1. isolated neutral Cu–Hf diatomic system, head-on impact, CM-frame energies, lowest electronic state obtained: scalar-relativistic MP2 (remark: not checked against measurements; lacks spin-orbit coupling, which matters here) r_min at 3 eV 1.733 Å, r_min at 10 eV 1.519 Å, r_min at 30 eV 1.306 Å
2. reaction SiClOC(CH3)(CHC(CH3)(O))* → acac* + SiCl* on Ni/Si-terminated NiSi(010) (axes b < a < c), acac: acetylacetonate: RPBE//rev-vdW-DF2 activation barrier relative to the adsorbed reactant 0.23 eV